First-principles data

Cs3VO4 (cesium orthovanadate) (I-43m) was studied in r²SCAN+rVV10, where its calculated band gap equals 4.45 eV.